Relaxed structures from a DFT study of Si on Al's site at the As core of the 30° Shockley partial in AlAs (F-43m)

They can include metastable forms and reference structures, such as a clean host or a free molecule. Learned potentials proposed many of the starting structures, and made any amorphous part.

The defect in the dipole's cell (Al287As288Si, charge -1), relaxed in r2SCAN:
576
Lattice="21.4726 -19.6914 0.9582 20.3661 19.6914 -0.876 0 0 16.0645" pbc="T T T"
As 12.512 9.416 -0.378
Al 14.85 10.228 -0.254
Al 28.808 10.223 -0.323
As 17.215 6.137 -0.206
As 24.192 6.137 -0.175
Al 19.541 6.95 -0.173
Al 26.506 6.96 -0.23
As 19.513 9.408 -0.185
As 26.482 9.42 -0.226
Al 21.835 10.223 -0.178
As 14.876 12.692 -0.227
Al 17.209 13.509 -0.15
Al 24.15 13.496 -0.161
Al 24.261 3.68 -0.121
As 21.832 12.682 -0.142
As 17.275 15.969 -0.061
As 24.164 15.956 -0.093
Al 15.231 0.403 0.033
Al 22.07 0.401 0.025
Al 19.608 16.805 -0.036
As 12.992 -0.487 0.127
Al 13.078 -2.957 0.237
Al 26.909 -2.86 0.221
As 29.342 -6.952 0.381
As 10.845 -3.93 0.372
As 31.693 -3.597 0.37
Al 31.671 -6.081 0.473
As 8.346 -7.023 0.629
Al 6.094 -2.894 0.731
Al 34.047 -2.817 0.827
As 6.153 -0.424 0.858
Al 3.917 0.443 0.963
As 41.281 -0.423 1.068
Al 38.981 0.412 1.13
As 34.213 -0.374 1.224
As 4.238 2.888 1.207
Al 6.603 3.675 1.276
As 6.656 6.14 1.372
Al 34.544 3.76 1.471
As 34.582 6.209 1.5
Si 10.115 -5.787 1.615
As 32.238 3.025 1.632
Al 9.001 6.931 1.552
Al 11.347 10.265 1.608
As 11.433 2.79 1.663
As 13.703 6.128 1.706
Al 29.958 7.011 1.655
As 29.935 9.455 1.688
As 9.593 -0.736 1.789
Al 13.754 3.664 1.781
Al 27.726 3.687 1.827
As 20.706 6.131 1.843
As 27.664 6.147 1.771
Al 16.035 6.948 1.789
Al 23.024 6.946 1.833
As 16.02 9.41 1.767
As 22.99 9.401 1.826
Al 18.349 10.226 1.822
Al 25.304 10.222 1.79
As 25.254 12.67 1.848
As 30.082 -0.427 1.918
As 18.457 2.86 1.889
As 25.422 2.86 1.893
Al 20.776 3.675 1.901
As 18.362 12.687 1.859
Al 20.686 13.507 1.879
Al 23.06 16.801 1.946
As 23.257 -0.421 2.035
Al 11.748 0.359 2.048
Al 18.608 0.406 2.049
Al 25.563 0.404 2.002
As 20.738 15.968 1.965
As 16.307 -0.417 2.096
As 18.76 -16.816 2.204
Al 21.075 -15.986 2.167
As 21.144 -13.526 2.241
Al 21.134 -6.15 2.242
As 21.083 -3.692 2.174
Al 16.441 -2.875 2.2
Al 23.398 -2.876 2.179
Al 16.525 -12.684 2.298
Al 23.467 -12.707 2.251
As 16.53 -10.231 2.317
As 23.492 -10.246 2.276
Al 18.841 -9.419 2.275
Al 25.819 -9.431 2.321
As 18.818 -6.962 2.253
As 25.813 -6.97 2.292
Al 14.197 -6.152 2.286
As 14.141 -3.7 2.306
As 28.1 -3.688 2.269
Al 30.422 -2.828 2.306
Al 32.214 0.673 2.301
Al 11.887 -9.466 2.415
Al 28.141 -6.147 2.364
Al 9.579 -3.253 2.392
As 30.497 -10.28 2.466
As 11.907 -7.014 2.524
As 32.84 -6.947 2.512
Al 7.191 -6.196 2.649
Al 35.184 -6.158 2.729
As 7.201 -3.748 2.698
Al 7.54 0.386 2.737
As 35.24 -3.697 2.816
Al 37.594 -2.885 2.912
As 2.845 -0.424 2.98
Al 0.555 0.418 3.036
As 37.819 -0.43 3.115
Al 35.518 0.377 3.213
As 7.821 2.811 3.27
As 35.665 2.86 3.438
Al 33.431 7.014 3.53
Al 10.187 3.581 3.602
As 10.183 6.069 3.588
As 12.513 9.414 3.639
Al 31.146 3.83 3.674
As 31.104 6.262 3.662
Al 12.511 6.936 3.692
Al 28.773 10.258 3.714
As 14.944 2.857 3.829
As 28.89 2.863 3.824
As 17.211 6.132 3.812
As 24.192 6.135 3.839
Al 19.538 6.947 3.845
Al 26.504 6.961 3.784
As 19.513 9.406 3.832
As 26.467 9.415 3.785
Al 14.847 10.232 3.764
Al 21.835 10.225 3.839
As 14.867 12.698 3.792
As 21.948 2.857 3.918
Al 17.275 3.674 3.88
Al 24.257 3.678 3.893
As 21.826 12.686 3.885
Al 17.201 13.51 3.87
Al 24.139 13.509 3.865
As 24.201 15.974 3.934
As 26.69 -0.42 4.044
Al 22.093 0.401 4.032
Al 28.994 0.385 3.963
As 17.257 15.971 3.964
Al 19.588 16.802 3.985
As 19.795 -0.421 4.05
Al 15.082 0.408 4.071
As 22.223 -16.811 4.169
Al 17.601 -15.992 4.225
Al 24.554 -15.983 4.18
As 17.609 -3.699 4.205
As 24.577 -3.697 4.209
Al 19.913 -2.877 4.173
Al 26.899 -2.867 4.244
As 12.751 -0.423 4.185
As 17.668 -13.528 4.291
As 24.629 -13.522 4.262
Al 19.982 -12.705 4.255
Al 26.963 -12.71 4.327
As 20.001 -10.244 4.28
As 26.998 -10.244 4.342
Al 15.367 -9.422 4.331
Al 22.321 -9.427 4.28
As 15.33 -6.969 4.311
As 22.307 -6.968 4.258
Al 17.646 -6.157 4.261
Al 24.63 -6.154 4.285
Al 12.957 -2.875 4.309
As 13.057 -10.233 4.419
Al 29.332 -9.425 4.449
As 29.347 -6.947 4.396
As 31.708 -3.588 4.381
Al 10.651 -6.098 4.461
Al 31.676 -6.077 4.486
As 8.368 -6.99 4.633
As 10.656 -3.617 4.558
Al 6.155 -2.888 4.743
Al 34.086 -2.848 4.83
As 6.438 -0.425 4.824
Al 4.1 0.413 4.949
Al 32.285 0.671 4.89
As 41.215 -0.424 5.097
Al 38.92 0.413 5.165
As 4.266 2.872 5.215
As 34.424 -0.441 5.258
Al 6.617 3.672 5.269
As 6.665 6.139 5.375
Al 34.568 3.761 5.47
As 34.592 6.209 5.518
Al 9.006 6.932 5.56
Al 11.347 10.267 5.623
As 11.394 2.784 5.705
As 32.281 3.002 5.653
As 13.694 6.118 5.728
Al 29.952 7.023 5.687
As 29.937 9.463 5.701
Al 13.738 3.65 5.807
Al 27.716 3.69 5.817
As 27.66 6.149 5.784
Al 16.029 6.942 5.805
Al 23.028 6.947 5.848
As 16.017 9.405 5.781
As 22.991 9.403 5.843
Al 18.347 10.223 5.838
Al 25.307 10.217 5.806
As 18.463 2.86 5.903
As 25.413 2.86 5.906
Al 20.78 3.675 5.917
As 20.709 6.132 5.858
As 18.358 12.684 5.876
As 25.282 12.672 5.855
Al 20.68 13.508 5.899
As 16.325 -0.424 6.049
As 30.279 -0.361 5.96
Al 18.621 0.405 6.034
Al 25.53 0.403 6.033
As 20.737 15.969 5.975
Al 23.056 16.809 5.952
As 23.233 -0.425 6.064
As 18.745 -16.816 6.22
Al 21.064 -15.985 6.184
As 21.078 -3.694 6.196
Al 16.44 -2.883 6.203
Al 23.393 -2.878 6.198
As 21.14 -13.524 6.256
Al 16.532 -12.682 6.313
Al 23.462 -12.7 6.268
As 16.529 -10.228 6.335
As 23.494 -10.239 6.291
Al 18.842 -9.42 6.292
Al 25.822 -9.424 6.339
As 18.817 -6.963 6.272
As 25.822 -6.961 6.307
Al 14.158 -6.179 6.331
Al 21.133 -6.151 6.258
As 14.148 -3.719 6.281
As 28.126 -3.667 6.281
Al 30.453 -2.792 6.317
Al 11.656 0.381 6.271
Al 11.891 -9.431 6.438
As 11.851 -6.992 6.435
Al 28.152 -6.132 6.378
As 30.498 -10.28 6.479
As 32.837 -6.945 6.53
Al 7.227 -6.219 6.664
As 7.227 -3.768 6.735
Al 9.534 -2.998 6.66
Al 35.179 -6.156 6.756
As 35.227 -3.695 6.858
Al 37.579 -2.877 6.941
As 2.872 -0.414 6.926
Al 0.574 0.42 7.005
Al 7.365 0.441 6.967
As 37.769 -0.418 7.174
As 9.537 -0.596 7.274
Al 35.469 0.438 7.302
As 7.778 2.863 7.307
As 35.664 2.897 7.467
Al 33.429 7.011 7.546
Al 10.166 3.606 7.636
As 10.174 6.087 7.608
Al 31.123 3.766 7.666
As 31.113 6.215 7.668
Al 12.508 6.942 7.709
As 12.513 9.419 7.655
Al 28.775 10.242 7.727
As 14.966 2.856 7.842
As 28.856 2.887 7.83
As 17.217 6.14 7.827
Al 26.502 6.951 7.804
As 19.514 9.409 7.849
As 26.468 9.406 7.803
Al 14.85 10.229 7.78
As 14.874 12.693 7.807
Al 29.03 0.438 7.913
As 21.947 2.856 7.938
Al 17.285 3.684 7.892
Al 24.259 3.677 7.913
As 24.188 6.133 7.858
Al 19.543 6.951 7.86
Al 21.836 10.224 7.856
As 21.832 12.683 7.898
Al 17.207 13.51 7.887
Al 24.149 13.499 7.876
As 24.168 15.959 7.945
As 26.729 -0.41 8.031
As 17.272 15.97 7.974
Al 19.605 16.806 8
As 19.76 -0.417 8.075
Al 15.236 0.41 8.067
Al 22.068 0.399 8.058
As 22.228 -16.81 8.176
Al 17.607 -15.985 8.249
Al 24.56 -15.984 8.184
As 17.595 -3.692 8.224
As 24.588 -3.691 8.221
Al 19.902 -2.874 8.191
As 12.992 -0.466 8.158
As 17.672 -13.524 8.308
As 24.631 -13.524 8.27
Al 19.985 -12.703 8.273
Al 26.967 -12.719 8.337
As 20.007 -10.243 8.294
Al 22.325 -9.425 8.296
As 15.337 -6.967 8.333
As 22.314 -6.966 8.271
Al 17.648 -6.152 8.28
Al 24.636 -6.15 8.299
Al 13.016 -2.933 8.308
Al 26.91 -2.86 8.252
As 26.998 -10.251 8.357
As 13.049 -10.23 8.44
Al 15.363 -9.423 8.354
As 29.343 -6.952 8.412
As 31.693 -3.596 8.402
Al 29.331 -9.429 8.464
Al 10.753 -6.314 8.505
Al 31.671 -6.081 8.505
As 10.778 -3.899 8.511
As 8.403 -7.009 8.641
Al 6.104 -2.902 8.754
Al 34.047 -2.817 8.859
As 6.151 -0.427 8.893
Al 3.913 0.443 8.997
As 41.28 -0.422 9.101
Al 38.98 0.412 9.162
As 4.236 2.888 9.24
As 34.213 -0.374 9.256
Al 6.596 3.687 9.308
As 6.654 6.149 9.405
Al 34.546 3.756 9.504
As 34.586 6.202 9.537
Al 9.001 6.934 9.586
Al 11.346 10.266 9.641
As 11.44 2.816 9.697
As 32.239 3.023 9.665
As 13.707 6.137 9.74
Al 29.96 7.02 9.69
As 29.946 9.462 9.714
As 9.597 -0.618 9.805
Al 13.763 3.676 9.815
As 27.667 6.148 9.804
Al 16.039 6.953 9.822
As 16.023 9.414 9.8
Al 25.314 10.222 9.822
As 18.459 2.861 9.922
As 25.423 2.861 9.925
Al 20.777 3.677 9.934
Al 27.727 3.688 9.86
As 20.71 6.134 9.876
Al 23.029 6.95 9.867
As 22.997 9.407 9.859
Al 18.352 10.229 9.856
As 18.365 12.689 9.895
As 25.309 12.678 9.863
Al 20.69 13.509 9.917
As 30.082 -0.427 9.951
Al 25.564 0.405 10.034
As 20.739 15.97 9.999
Al 23.061 16.803 9.98
As 16.306 -0.418 10.13
As 23.258 -0.42 10.067
Al 11.788 0.398 10.091
Al 18.608 0.406 10.083
As 18.759 -16.815 10.236
Al 21.074 -15.985 10.199
As 21.089 -3.692 10.203
Al 16.436 -2.879 10.234
Al 23.402 -2.875 10.209
As 21.144 -13.525 10.273
Al 16.528 -12.688 10.329
Al 23.466 -12.707 10.283
As 16.536 -10.237 10.346
As 23.492 -10.246 10.308
Al 18.845 -9.421 10.305
As 18.829 -6.965 10.282
As 25.813 -6.97 10.323
Al 21.142 -6.15 10.271
As 14.142 -3.714 10.333
As 28.1 -3.688 10.301
Al 30.422 -2.828 10.338
Al 32.215 0.672 10.333
Al 25.819 -9.431 10.354
Al 14.185 -6.181 10.365
Al 28.141 -6.147 10.396
Al 9.574 -3.026 10.44
As 30.496 -10.278 10.499
Al 11.91 -9.444 10.489
As 11.886 -7.003 10.527
As 32.838 -6.946 10.546
Al 7.259 -6.208 10.668
As 7.257 -3.754 10.71
Al 35.182 -6.158 10.762
As 35.238 -3.697 10.849
Al 7.504 0.411 10.779
Al 37.592 -2.884 10.946
As 2.843 -0.423 11.015
As 37.819 -0.429 11.148
Al 0.552 0.42 11.069
Al 35.518 0.377 11.246
As 7.818 2.825 11.301
As 35.665 2.858 11.472
Al 10.19 3.585 11.642
As 10.182 6.072 11.623
Al 33.435 7.014 11.567
Al 31.146 3.832 11.706
As 31.107 6.262 11.693
Al 12.511 6.938 11.726
As 12.513 9.415 11.672
Al 28.791 10.26 11.745
As 17.213 6.133 11.844
Al 26.51 6.966 11.817
As 26.48 9.421 11.818
Al 14.847 10.233 11.796
As 14.867 12.699 11.824
As 14.944 2.854 11.862
As 28.89 2.864 11.857
Al 17.276 3.673 11.912
Al 24.259 3.682 11.926
As 24.197 6.14 11.872
Al 19.54 6.949 11.878
As 19.519 9.409 11.865
Al 21.843 10.228 11.873
As 21.854 12.689 11.912
Al 17.2 13.511 11.903
Al 24.178 13.507 11.891
Al 28.995 0.387 11.995
As 21.951 2.86 11.951
As 17.256 15.971 11.996
As 24.22 15.974 11.957
Al 19.587 16.804 12.016
As 19.799 -0.418 12.082
As 26.691 -0.419 12.076
Al 15.083 0.402 12.107
Al 22.096 0.405 12.064
As 22.222 -16.809 12.202
Al 24.553 -15.982 12.214
As 17.625 -3.699 12.228
As 24.579 -3.696 12.242
Al 19.923 -2.874 12.202
As 12.75 -0.434 12.223
Al 17.6 -15.991 12.259
As 17.669 -13.527 12.324
As 24.627 -13.522 12.296
Al 19.982 -12.704 12.288
As 20.002 -10.243 12.313
Al 22.321 -9.426 12.312
As 15.37 -6.977 12.349
As 22.31 -6.967 12.289
Al 17.665 -6.157 12.292
Al 24.632 -6.154 12.317
Al 12.959 -2.893 12.333
Al 26.899 -2.867 12.277
Al 26.961 -12.709 12.362
As 26.996 -10.243 12.376
Al 15.373 -9.425 12.362
As 29.345 -6.947 12.429
As 31.707 -3.587 12.414
As 13.072 -10.244 12.47
Al 29.331 -9.424 12.482
Al 31.675 -6.076 12.519
As 10.655 -3.689 12.52
As 8.439 -6.982 12.646
Al 10.788 -6.203 12.602
Al 6.179 -2.9 12.762
Al 34.084 -2.848 12.863
As 6.439 -0.434 12.859
Al 32.285 0.671 12.922
Al 4.1 0.411 12.984
As 41.213 -0.423 13.13
Al 38.918 0.415 13.198
As 4.268 2.87 13.247
As 34.424 -0.441 13.291
Al 6.617 3.671 13.309
As 6.664 6.138 13.41
Al 34.569 3.76 13.504
As 34.596 6.205 13.553
Al 9.005 6.932 13.595
As 11.394 2.773 13.74
As 32.281 3.002 13.685
Al 29.963 7.042 13.716
As 29.979 9.481 13.722
Al 11.346 10.267 13.656
Al 13.735 3.645 13.84
Al 27.719 3.699 13.849
As 13.693 6.114 13.76
As 27.669 6.16 13.817
Al 16.028 6.941 13.837
As 16.018 9.404 13.813
Al 25.32 10.22 13.838
As 18.465 2.861 13.935
As 25.417 2.865 13.938
Al 20.782 3.678 13.949
As 20.713 6.135 13.891
Al 23.031 6.951 13.881
As 23 9.408 13.876
Al 18.348 10.223 13.869
As 18.364 12.684 13.903
As 25.319 12.675 13.889
Al 20.689 13.507 13.922
As 30.279 -0.361 13.993
As 20.743 15.969 14.001
Al 23.063 16.807 13.977
As 16.329 -0.427 14.082
As 23.236 -0.422 14.095
Al 18.622 0.407 14.066
Al 25.532 0.407 14.065
Al 21.063 -15.984 14.218
As 21.081 -3.692 14.229
Al 16.451 -2.888 14.22
Al 23.395 -2.876 14.231
As 18.744 -16.814 14.254
As 21.139 -13.523 14.29
Al 16.532 -12.679 14.347
Al 23.461 -12.699 14.301
As 23.493 -10.238 14.325
Al 18.841 -9.419 14.326
As 18.829 -6.962 14.306
As 25.821 -6.96 14.341
Al 14.095 -6.229 14.325
Al 21.14 -6.15 14.292
As 14.18 -3.75 14.279
As 28.125 -3.667 14.314
Al 11.65 0.364 14.312
As 16.53 -10.227 14.373
Al 25.821 -9.424 14.373
Al 11.917 -9.304 14.45
Al 28.151 -6.131 14.412
Al 30.452 -2.791 14.35
As 30.498 -10.28 14.512
As 32.836 -6.945 14.562
Al 9.537 -3.039 14.629
As 11.816 -6.909 14.651
Al 7.269 -6.202 14.659
Al 35.179 -6.156 14.788
As 7.227 -3.765 14.771
As 35.226 -3.695 14.891
Al 37.578 -2.877 14.973
As 2.871 -0.416 14.958
Al 0.574 0.42 15.037
Al 7.387 0.42 15.003
As 37.768 -0.418 15.207
As 9.549 -0.643 15.318
Al 35.468 0.438 15.335
As 7.784 2.849 15.337
As 35.664 2.896 15.502
As 10.174 6.082 15.641
Al 33.428 7.024 15.57
Al 10.167 3.599 15.672
Al 31.124 3.769 15.696
As 31.115 6.218 15.697
Al 12.507 6.939 15.741
Al 29.03 0.439 15.945
As 14.963 2.849 15.874
As 28.856 2.889 15.862
Al 17.282 3.681 15.924
As 21.949 2.858 15.97
As 19.762 -0.415 16.106
As 26.729 -0.41 16.063
As 22.229 -16.811 16.208
Al 24.562 -15.985 16.217
Al 19.902 -2.872 16.223
Al 17.607 -15.984 16.283
As 17.671 -13.522 16.343
As 24.631 -13.525 16.302
Al 19.984 -12.701 16.308
As 20.005 -10.241 16.33
Al 22.323 -9.424 16.33
As 15.339 -6.959 16.336
As 22.313 -6.965 16.308
Al 17.645 -6.152 16.306
Al 24.635 -6.149 16.334
As 17.596 -3.69 16.254
As 24.587 -3.69 16.255
Al 26.967 -12.721 16.372
As 26.998 -10.252 16.39
As 13.043 -10.219 16.444
Al 15.356 -9.412 16.39
Al 29.331 -9.429 16.497
